First-principles data

When Hf4SiC2P (P-6m2) is calculated with r2SCAN, the density is 10.79 g/cm³, the mean distance to the nearest neighbour is 2.407 Å, the lattice constant a is 3.353 Å, the lattice constant c is 12.60 Å and the mean distance from the Hf site to its 3 nearest neighbours is 2.309 Å.

When TaCo2Al (Fm-3m) is calculated with SCAN, the volume is 13 Å³ per atom.

We ran PBEsol on InGa2N3 (P3m1) and found that its calculated smallest direct gap is 0.472 eV.

When NaSbSe2 (R-3m) (-0.75% biaxial strain parallel to (11-20)) is calculated with Hartree-Fock (remark: without LO-TO splitting), the top optical phonon is 206 cm⁻¹.

We ran HSE06 on Mg4RhNi (I422) (remark: doubtful) and found that its density of states within about 0.2 eV of the Fermi level is 0.356 states/eV per atom.

When WNi4 (R-3m) (constrained to the WPd4 lattice) is calculated with AM05, the net moment is 0.4 μB per atom.

We ran optB86b-vdW on Sr2Mg5Ga3 (Amm2) and found that its density of states within about 0.4 eV of the Fermi level is 0.522 states/eV per atom.

When Al2Sn2Se3S (Fmm2) (-4.5% uniaxial strain along [010]) is calculated with PET-OMat-S (machine-learned potential), the volume is 26 Å³ per atom.

We ran HSE06 on SrNiRuGe2 (I-4m2) (+3% biaxial strain parallel to (001), zero out-of-plane strain) and found that its density of states within about 0.2 eV of the Fermi level is 0.294 states/eV per atom, its energy relative to the unstrained cell is 24.62 meV/atom and its mean in-plane stress, positive in tension is 6.541 GPa.

When RbIrS2 (R3m) is calculated with PBEsol, the lowest optical phonon at the zone centre (negative if imaginary) is 78.39 cm⁻¹, the mean electronic relative permittivity is 9.016 and the long-wavelength refractive index (mean over directions) is 3.003.

We ran rVV10 on PtSSe (Pmn21) and found that its lowest optical phonon at the zone centre (negative if imaginary) is 24.68 cm⁻¹.

We ran PBEsol on LiPdP (F-43m) and found that its calculated band gap is 0.0 eV.